Task: estimate the r2SCAN result for Fe2CoSi2 (space group C2/m).
Answer: density 7.20 g cm⁻³, cohesive energy (E$_{coh}$) 4.96 eV/atom and DOS at the Fermi level 0.321 per eV per atom

Q: What does r2SCAN give for CeRu4Sb12 (space group Im-3)?
A: The density is 8.21 g cm⁻³, the energy relative to the most stable decomposition products is -25 meV/atom, the cohesive energy (E$_{coh}$) is 3.91 eV/atom and the DOS at the Fermi level is 0.31 per eV per atom.

Q: What does r2SCAN+rVV10 give for Si2H5O(OH) (space group P21)?
A: The density is 1.41 g cm⁻³, the energy relative to the most stable decomposition products is 124 meV/atom and the cohesive energy (E$_{coh}$) is 3.73 eV/atom.

Q: What does r2SCAN+rVV10 give for elemental phosphorus (space group I4/mcm)?
A: The density is 3.10 g cm⁻³, the energy relative to the most stable decomposition products is 421 meV/atom, the cohesive energy (E$_{coh}$) is 3.13 eV/atom and the DOS at the Fermi level is 0.33 per eV per atom.
In experiments on P (cubic P4, I-43m), the density is 1820 kg/m³ (298 K). In experiments on P (yellow, I-43m), the cohesive energy is 75.5 kcal/mol, or 3.27 eV per atom (enthalpy of atomisation at 298 K).

Task: estimate the PBE result for R8 elemental silicon (space group R$\bar{3}$).
Answer: density 2.56 g cm⁻³, energy relative to the most stable decomposition products 160 meV/atom, cohesive energy (E$_{coh}$) 4.40 eV/atom and DOS at the Fermi level 0.05 per eV per atom
In the lab, Si (diamond structure, Fd-3m) shows a cohesive energy of 4.63 eV per atom. In the lab, Si (phase not stated) shows a density of 2.33 g/cm³ (77 K).

Task: estimate the PBE result for t-tellurium.
Answer: density 6.04 g cm⁻³, energy relative to the most stable decomposition products 0 meV/atom and cohesive energy (E$_{coh}$) 2.42 eV/atom
In the lab, Te (P3221) shows a density of 6.25 g/cm³ (metallic, 293 K) and a cohesive energy of 47 kcal/mol.

Task: estimate the r2SCAN result for Li3O4RbTi (space group P-1, no. 2).
Answer: density 3.55 g cm⁻³, energy relative to the most stable decomposition products 19 meV/atom and cohesive energy (E$_{coh}$) 4.88 eV/atom

Task: estimate the r2SCAN+U result for Cs$_{2}$V$_{2}$F$_{11}$ (cesium vanadium fluoride) (space group I4/mmm).
Answer: density 3.21 g cm⁻³ and DOS at the Fermi level 0.72 per eV per atom

Task: estimate the PBEsol result for silver(I) iodate (space group Pna2$_{1}$).
Answer: density 6.36 g cm⁻³
In the lab, AgIO3 (orthorhombic, Pca21) shows a density of 5.89 g/cm³.

Task: estimate the r2SCAN+U result for BeFeF$_{5}$ (beryllium iron fluoride) (space group C2/c).
Answer: density 2.96 g cm⁻³

Task: estimate the r2SCAN result for CmB$_{2}$C$_{2}$ (space group P4/mbm).
Answer: density 9.05 g cm⁻³, energy relative to the most stable decomposition products -63 meV/atom, cohesive energy (E$_{coh}$) 6.72 eV/atom and DOS at the Fermi level 0.17 per eV per atom

Task: estimate the r2SCAN+rVV10 result for Rb$_{4}$CuO$_{2}$Br$_{2}$ (space group Ibam).
Answer: density 3.83 g cm⁻³, energy relative to the most stable decomposition products 65 meV/atom and cohesive energy (E$_{coh}$) 3.28 eV/atom

Q: What does r2SCAN give for NaCrOF2 (space group C2/c)?
A: The density is 3.93 g cm⁻³, the energy relative to the most stable decomposition products is 212 meV/atom and the cohesive energy (E$_{coh}$) is 4.50 eV/atom.

Task: estimate the r2SCAN result for Cs$_{2}$NaOsO$_{6}$ (cesium sodium osmium oxide) (space group Fmm2).
Answer: density 5.62 g cm⁻³, energy relative to the most stable decomposition products 58 meV/atom and cohesive energy (E$_{coh}$) 4.17 eV/atom

Q: What does r2SCAN+U give for KNiF4 (space group P4/mmm)?
A: The density is 3.37 g cm⁻³ and the DOS at the Fermi level is 0.09 per eV per atom.

Q: What does r2SCAN+U+rVV10 give for chromous fluoride (space group P2$_{1}$/c)?
A: The density is 4.06 g cm⁻³ and the energy relative to the most stable decomposition products is 20 meV/atom.
In experiments on CrF2 (monoclinic, P21/c), the density is 3.79 g/cm³.

Q: What does PBE give for CsOH (space group Cmc21)?
A: The density is 4.18 g cm⁻³, the energy relative to the most stable decomposition products is -138 meV/atom and the cohesive energy (E$_{coh}$) is 3.31 eV/atom.

Task: estimate the PBE result for La$_{2}$O$_{2}$(TeO$_{3}$) (space group P$\bar{1}$).
Answer: density 5.74 g cm⁻³, energy relative to the most stable decomposition products -18 meV/atom and cohesive energy (E$_{coh}$) 5.93 eV/atom

Task: estimate the r2SCAN result for the Sm-Zn compound SmZn$_{2}$ (space group Fd$\bar{3}$m).
Answer: density 8.03 g cm⁻³ and DOS at the Fermi level 0.409 per eV per atom

Task: estimate the r2SCAN+D4 result for Si(CN)Br3 (space group R3m).
Answer: density 2.58 g cm⁻³ and energy relative to the most stable decomposition products 344 meV/atom

Task: estimate the r2SCAN+rVV10 result for POBrCl$_{2}$ (space group Pnma).
Answer: density 2.68 g cm⁻³, energy relative to the most stable decomposition products 0 meV/atom and cohesive energy (E$_{coh}$) 3.24 eV/atom

Task: estimate the r2SCAN+rVV10 result for LiHo(CN2)2 (space group Pnnm).
Answer: density 4.16 g cm⁻³

Q: What does r2SCAN+rVV10 give for indium sesquitelluride (space group Cc)?
A: The density is 5.66 g cm⁻³, the energy relative to the most stable decomposition products is -7 meV/atom and the cohesive energy (E$_{coh}$) is 2.98 eV/atom.
In experiments on In2Te3 (F-43m), the density is 5.8 g/cm³ and the cohesive energy is 2.72 eV per atom (heats of formation).

Task: estimate the r2SCAN+rVV10 result for Cu2GeBr4 (space group Cmmm).
Answer: density 4.86 g cm⁻³, energy relative to the most stable decomposition products 97 meV/atom and cohesive energy (E$_{coh}$) 2.99 eV/atom

Task: estimate the r2SCAN+U result for Rb$_{2}$KMnF$_{6}$ (rubidium potassium manganese fluoride) (space group I4/m).
Answer: density 3.64 g cm⁻³ and energy relative to the most stable decomposition products -16 meV/atom

Task: estimate the r2SCAN result for Ba$_{2}$CuFeO$_{6}$ (barium copper iron oxide) (space group P4/mmm).
Answer: density 6.62 g cm⁻³, cohesive energy (E$_{coh}$) 4.81 eV/atom and DOS at the Fermi level 0.539 per eV per atom

Task: estimate the r2SCAN result for Be(BF4)F (space group P31c).
Answer: density 1.76 g cm⁻³, energy relative to the most stable decomposition products 17 meV/atom and cohesive energy (E$_{coh}$) 5.25 eV/atom

Q: What does r2SCAN give for the La-Mn-Al compound LaMn$_{4}$Al$_{8}$ (space group I4/mmm)?
A: The density is 4.54 g cm⁻³, the energy relative to the most stable decomposition products is 17 meV/atom, the cohesive energy (E$_{coh}$) is 3.85 eV/atom and the DOS at the Fermi level is 0.34 per eV per atom.

Q: What does r2SCAN give for Li$_{2}$NdTe$_{2}$ (lithium neodymium telluride) (space group P$\bar{3}$m1)?
A: The density is 5.14 g cm⁻³, the energy relative to the most stable decomposition products is 9 meV/atom and the DOS at the Fermi level is 0.22 per eV per atom.

Q: What does rev-vdW-DF2 give for KAuS (potassium gold sulfide) (space group Cmcm)?
A: The density is 5.48 g cm⁻³.

Q: What does r2SCAN give for the Nb-Ir-Pd compound Nb$_{2}$Ir$_{5}$Pd (space group P4/mmm)?
A: The density is 17.48 g cm⁻³, the energy relative to the most stable decomposition products is 44 meV/atom, the cohesive energy (E$_{coh}$) is 7.17 eV/atom and the DOS at the Fermi level is 0.38 per eV per atom.

Task: estimate the r2SCAN+U+rVV10 result for MnTiI5 (space group P-1).
Answer: density 4.94 g cm⁻³ and energy relative to the most stable decomposition products 6 meV/atom